R-type MoS2 homobilayer with AbA AbA stacking, stacking notation starts at the bottom, capitals mark anions
functional: r2SCAN+rVV10
remark: not checked against measurements
relative energy with respect to AbA BcB stacking: 68.29 meV per unit cell
interlayer distance between facing atomic planes: 3.715 Å

bilayer of WSSe (Se-W-S from the bottom) on MoSSe (S-Mo-Se from the bottom) in AbA AbA stacking, anion positions in capital letters, lowest plane first, strained to remove the lattice mismatch
functional: r2SCAN+rVV10
remark: not checked against measurements
relative energy with respect to AbA BcB stacking: 62.88 meV per unit cell
interlayer distance between facing atomic planes: 3.880 Å
ΔV (top vacuum − bottom vacuum): 39.7 mV

bilayer of H-WSTe (Te-W-S from the bottom) on MoSe2 midway between AbA BcB and AbA CaC stacking, anion positions in capital letters, lowest plane first, strained to remove the lattice mismatch
functional: LDA
remark: not checked against measurements
relative energy with respect to AbA BcB stacking: 12.42 meV per unit cell
interlayer distance between facing atomic planes: 3.404 Å
ΔV (top vacuum − bottom vacuum): -1202.9 mV

parallel bilayer of H-MoTe2 midway between AbA BcB and AbA CaC stacking, stacking notation starts at the bottom, capitals mark anions
functional: LDA
remark: not checked against measurements
relative energy with respect to AbA BcB stacking: 26.40 meV per unit cell
interlayer distance between facing atomic planes: 3.513 Å

bilayer of MoSSe (Se-Mo-S from the bottom) on WSe2 in AbA AbA stacking, anion positions in capital letters, lowest plane first, strained to remove the lattice mismatch
functional: LDA
remark: not checked against measurements
relative energy with respect to AbA BcB stacking: 67.42 meV per unit cell
interlayer distance between facing atomic planes: 3.817 Å
ΔV (top vacuum − bottom vacuum): -722.4 mV

parallel bilayer of WSe2 with its upper layer shifted 5/12 of the cell's long diagonal from AbA AbA stacking, at -4% biaxial strain, sites lettered from the bottom, anions in capitals, AbA BcB is at 1/3
functional: r2SCAN+rVV10
remark: not checked against measurements
relative energy with respect to AbA BcB stacking: 6.73 meV per unit cell
interlayer distance between facing atomic planes: 3.402 Å
ΔV (top vacuum − bottom vacuum): -21.3 mV